DFT results

Compound, Symmetry, Functional, Enthalpy of formation [eV atom⁻¹]
Ag4LiI5, R-3m, GGA-PBEsol, -0.5
ZnGa2SiP4, I-42m, GGA-PBEsol, -0.4
TaW6, "R-3m, no. 166", r²SCAN, -0.1
RuPtAl2, "P4/mmm, no. 123", r²SCAN, -1.0